PBE0-D3(BJ)//ωB97X-D3(BJ) run on the gas-phase dissociative ionization e⁻ + MoO2(NH2) → MoO(NH2) + O⁺ + 2 e⁻ (remark: not checked against measurements) finished: thermochemical threshold energy at 0 K = 20.20 eV
optB88-vdW//rev-vdW-DF2 run on reaction W(cyclo[CCHCHCHCHCH])* → W* + cyclo[CCHCHCHCHCH]* on Si-terminated tetragonal WSi2(112) (remark: this method puts whole depositions too far uphill) finished: reaction energy (each species adsorbed separately) = 1.51 eV
r2SCAN on HSE06 geometries run on ordered Hf0.5Zr0.5O2 [No. 7], substitutional La impurity at the Hf site, polar orthorhombic phase, Hf and Zr in alternate (001) planes, charge +1, spin 1, about C1 symmetry, nucleus: O with 1 O at 2.08 Å, 2 Hf at 2.20 to 2.26 Å and 2 Zr at 2.21 to 2.32 Å, 6.37 Å from the atom with the most spin (remark: a lower, rearranged state exists; the defect's images may have set the spin's place) finished: quadrupole coupling eQVzz/h of ¹⁷O = -5.70 MHz, net spin on the atom (in its Voronoi cell) = 0.373 electrons
PBEsol on rescaled r2SCAN geometries run on an extra N atom in amorphous W2N, mean over cells, without zero-point energy (remark: not checked against measurements; the glass itself settled at a site, which makes this unsure; a learned potential made the glass) finished: solution energy at the most stable site (per atom, from N2 gas) = -1.68 eV
PBE0-D3(BJ)//ωB97X-D3(BJ) run on gaseous Ir(NMe2)2⁻, singlet, anion of: bis(dimethylamido)iridium finished: electronic energy of the triplet relative to the singlet = 0.46 eV
HSE06 run on polar orthorhombic hafnium oxide [No. 29], H interstitial, charge 0, spin 1/2, about C1 symmetry, nucleus: H with 1 O at 1.05 Å and 3 Hf at 2.30 to 2.54 Å, part of the defect and with the most spin (remark: this charge is never the stable one; the electron may be partly the host's own) finished: isotropic ¹H hyperfine coupling a = 52.6 MHz, axial ¹H hyperfine coupling b (A∥ = a + 2b) = 22.3 MHz, net spin on the atom (in its Voronoi cell) = 0.282 electrons, net s spin on the atom (in its PAW sphere) = 0.015 electrons, net p spin on the atom (in its PAW sphere) = 0.018 electrons
r²SCAN run on titanium monosilicide [No. 62], C bound to the Si vacancy, C with 7 Ti and 2 Si neighbors (remark: rough, from a coarse k-mesh) finished: relaxation volume = -10.4 Å³
RPBE//r2SCAN+rVV10 run on Ge(111) with a monolayer of H (one on each outermost Ge atom), etch step (*Ge)3GeH + HF(g) + NH3(g) → (*Ge)3GeF + H2(g) + NH3(g) (HF replacing H, with NH3 as the proton's relay), lateral cell size: 1.25 nm² (remark: not checked against measurements) finished: co-adsorption energy of both molecules before reaction (negative if bound) = -0.32 eV, reaction energy (from the separated reactants to the separated products) = -0.32 eV, reaction energy (from the separated reactants to the adsorbed products, before desorption) = -0.34 eV, desorption energy of both gaseous products = 0.02 eV
r2SCAN+rVV10 run on bare, unpassivated (10-10) AlN, C atom (bonded to H and 2 C) of intact adsorbed acetylacetone (enol), coverage 1.08 × 10¹⁴ cm⁻² (remark: at best metastable, as a reacted form is lower) finished: bond length C-H = 1.08 Å, shortest bond length C-C = 1.35 Å, longest bond length C-C = 1.50 Å, height above the adsorbate-free surface's top heavy atom = 2.4 Å
rev-vdW-DF2//r2SCAN+rVV10 run on EtCOOH adsorbed on fluorinated α-Al2O3(0001), with 15.3 bridging F per nm², molecular adsorption, coverage 0.73 nm⁻² (remark: not checked against measurements) finished: adsorption energy (negative if bound) = -0.29 eV
ωB97M-V//r2SCAN+rVV10 run on CO/a-SiO2 with 4.1 surface Si-CH3 groups per nm², molecular adsorption, coverage 0.69 nm⁻² (remark: not checked against measurements; one small patch, and a learned potential made the glass) finished: adsorption energy (negative if bound) = -0.22 eV
ωB97M-V//ωB97X-D3(BJ) run on gaseous AlCl2Br, name: bromodichloroaluminium finished: Br 4p share of the orbital emptied by vertical ionization = 80 %, Cl 3p share of the orbital emptied by vertical ionization = 19 %, root-mean-square radius of the orbital emptied by vertical ionization = 1.9 Å